formula; case; theory; remark; harmonic wavenumber [cm-1]
amorphous SiO₂ surface with 4.1 OH groups per nm²; "band of the rock of CH2 bonded to C and N (mixed with the rock of CH3 bonded to C; one mode per cell) at the reacting site after the step O-H* + (O)2Hf(NEtMe)2* → (O)3Hf(NEtMe)* + HNEtMe (earlier: Hf(NEtMe)4 binds at O-H and loses NEtMe as HNEtMe, then the grafted group loses NEtMe as HNEtMe to another O-H), in-plane cell area of 1.5 nm²"; PBEsol; "such values missed their lab check in r2SCAN+rVV10; one small patch, and a learned potential made the glass; the product may have lower forms"; 758